[r2SCAN+SOC] AlSc2Zr (No. 123), in the MgSc2Zr lattice: average DOS within approximately ±0.2 eV of the Fermi level = 0.929 states/eV per atom, average v_F = 2.564 10⁵ m/s
[HISS] NbW3 (P4/mmm): average DOS within approximately ±0.2 eV of the Fermi level = 0.291 states/eV per atom, average v_F = 8.738 10⁵ m/s, arithmetic mean of the Voigt and Reuss shear moduli = 131.2 GPa, polycrystalline Young's modulus (Hill) = 343.9 GPa, elastic constant C11 = 526.5 GPa, elastic constant C12 = 193.2 GPa